Computed values

crystal	system	method	remark	adiabatic ionization energy (AIE) [eV]
gaseous Cr(CO)5(PH3)	name: pentacarbonyl(phosphine)chromium	ωB97M-V//ωB97X-D3(BJ)	not checked against measurements; far from the other functionals; the double hybrid and the other functionals disagree	7.24
gaseous MnCp(NH3)	name: ammine(cyclopentadienyl)manganese	ωB97M-V//ωB97X-D3(BJ)	not checked against measurements	4.99
gaseous SbH(OtBu)	name: (tert-butoxo)hydridoantimony	ωB97M-V//ωB97X-D3(BJ)	not checked against measurements	7.42
gaseous Mn(iPr-amd)2	name: bis(N,N'-diisopropylacetamidinato)manganese	ωB97M-V//ωB97X-D3(BJ)	not checked against measurements	6.14
gaseous NbF4(NEtMe)	name: (ethylmethylamido)tetrafluoroniobium	ωB97M-V//ωB97X-D3(BJ)	not checked against measurements; the ion is at best metastable	8.73
gaseous PtCp2	name: bis(cyclopentadienyl)platinum	r2SCAN-D4//ωB97X-D3(BJ)	-	5.96